First-principles data

1. (110)-oriented cubic HgSnBi$_2$ surface (Fm$\bar{3}$m), thickness t = 10.8 Å: r2SCAN+SOC work function 4.12 eV
2. La2BiTe (I41/amd), (101) surface, 11.6 Å film: WC work function 3.39 eV
3. (100)-oriented tetragonal CaZn$_2$GaAl surface (I$\bar{4}$m2), thickness t = 4.1 Å: DFT-PBEsol work function 3.70 eV
4. Fe2Al (I41/amd), (001) surface, 11.2 Å film: DFT (LDA) work function 4.42 eV
5. CaLaPdAu (F-43m), (110) surface, 12.7 Å film: WC work function 2.77 eV
6. tetragonal CrP (chromium monophosphide) (I4$_1$md), (100) surface, thickness t = 7.5 Å: DFT (LDA) (remark: doubtful) work function 4.62 eV
7. (10$\bar{1}$0)-oriented hexagonal Nb$_2$RuAl$_3$ surface (P6$_3$/mmc), thickness t = 8.9 Å: DFT-r2SCAN work function 4.04 eV
8. NiCuTe (P4/nmm), (001) surface, 5.8 Å film: DFT-HSE06 (remark: doubtful) work function 4.69 eV
9. (110)-oriented tetragonal MoFe$_2$Pt$_3$ surface (P4/mmm), thickness t = 3.8 Å: DFT-HSE06 work function 4.87 eV
10. (0001)-oriented hexagonal Au$_2$Sb surface (P6$_3$/mmc), thickness t = 17.1 Å: r2SCAN+SOC work function 4.71 eV
11. (110)-oriented tetragonal Pt$_3$PdNi$_4$ surface (P4mm), thickness t = 5.7 Å: DFT-r2SCAN (remark: doubtful) work function 5.10 eV
12. (110)-oriented L21 TiRu$_2$Si surface, thickness t = 18.9 Å: optB88-vdW work function 4.60 eV
13. SrPd$_2$Sb$_2$, (100) slab, approx. thickness 14 Å, Ni instead of the outermost Pd: DFT-PBEsol work function 3.97 eV
14. Cr5Co (Cmmm), (100) surface, 4.0 Å film: DFT-PBEsol (remark: doubtful) work function 4.86 eV
15. (101)-oriented tetragonal CaZn$_4$Al$_2$ surface (I4/mmm), thickness t = 8.2 Å: DFT-HSE06 work function 4.37 eV
16. (100)-oriented tetragonal Ir$_4$CuGa$_3$ surface (I4/mmm), thickness t = 8.5 Å: HISS work function 5.08 eV
17. LaSc5Zn4 (P4/mmm), (101) surface, 6.5 Å film: r2SCAN+SOC work function 3.47 eV
18. Rh2ZnGe (Fm-3m), (110) surface, 10.6 Å film: DFT-r2SCAN work function 4.88 eV
19. (11$\bar{2}$0)-oriented hexagonal Nb$_4$B$_2$SnAs surface (P$\bar{6}$m2), thickness t = 6.6 Å: DFT-HSE06 (remark: doubtful) work function 3.97 eV
20. Ti2InS (R3m), (11-20) surface, 10.0 Å film: DFT-PBEsol work function 3.67 eV
21. NpCuPO (P4/nmm), (100) surface, 5.6 Å film: optPBE-vdW work function 4.09 eV
22. (010)-oriented monoclinic CrIrNi surface (P2$_1$/m), thickness t = 4.2 Å: vdW-DF-cx work function 4.89 eV
23. (010)-oriented orthorhombic SrPtIn surface (Pnma), thickness t = 9.1 Å: DFT-HSE06 work function 3.14 eV
24. CaScTaIr2, (100) film, about 9 Å thick, with Ru for the outermost Ir: DFT-PBEsol work function 3.65 eV